Simulation summary

Q: What does HSE06 give for an O vacancy with added NH near the a-HfO2/a-In2O3 interface (within non-crystalline HfO2, 2.0 Å from interface no. 1) (remark: one site in one model; the passivant doesn't stay bonded at the defect; the defect moves or rebonds away from this site; a nearby site is lower; a lower state of another sort isn't counted; includes a wider rearrangement of the stack; this method missed its lab check)?
A: The thermodynamic transition level ε(+6/+4) relative to the valence band maximum of amorphous In2O3 is 1.23 eV.